{"compound": "fluorite CaF₂", "system": "substitutional Rh on the Ca site (Rh_Ca)", "method": "hybrid DFT (HSE06)", "remark": "a further charge may be stable; the carriers may be the host's own; a charge may not be stable", "highest stable charge [e]": 3}
{"compound": "rhombohedral BaTiO3", "space_group": "R3m", "system": "Sn on Ba's site", "method": "hybrid DFT (HSE06)", "remark": "a further charge may be stable", "highest stable charge [e]": 2, "lowest stable charge [e]": 0.00}
{"compound": "YAG (Y3Al5O12)", "space_group": "Ia-3d", "system": "Ce on Al's site, on the 16a site with 6 O neighbours at a mean 1.92 Å", "method": "hybrid DFT (HSE06)", "remark": "not checked against measurements", "highest stable charge [e]": 1}
{"compound": "tetragonal ZnMgSe₂", "space_group": "P4̄m2, No. 115", "system": "substitutional Ge on the Mg site (Ge_Mg), an ordered alloy", "method": "r2SCAN+rVV10 with HSE06 band edges", "remark": "a further charge may be stable", "highest stable charge [e]": 2, "lowest stable charge [e]": 0.00}
{"compound": "rhombohedral Bi₃SbTe₆", "space_group": "R3̄m, No. 166", "system": "Cr interstitial (Crᵢ), an ordered alloy", "method": "hybrid DFT (HSE06)", "remark": "a lower state may be missing; a further charge may be stable; this method missed its lab check", "highest stable charge [e]": 2, "lowest stable charge [e]": 0.00}
{"compound": "cubic CdMg₃Te₄", "space_group": "P4̄3m, No. 215", "system": "substitutional Sb on the Mg site (Sb_Mg), an ordered alloy", "method": "DD-RSH-CAM", "remark": "a charge may not be stable", "highest stable charge [e]": 3, "lowest stable charge [e]": -2}
{"compound": "3R-MoS₂", "system": "substitutional Er on the Mo site (Er_Mo)", "method": "r2SCAN+rVV10 with HSE06 band edges", "remark": "this method missed its lab check", "highest stable charge [e]": 0.00}
{"compound": "rhombohedral Bi₂Te₃", "space_group": "R3̄m, No. 166", "system": "Mg interstitial (Mgᵢ)", "method": "hybrid DFT (HSE06)", "remark": "a further charge may be stable; a lower state may be missing; this method missed its lab check", "highest stable charge [e]": 2, "lowest stable charge [e]": 0.00}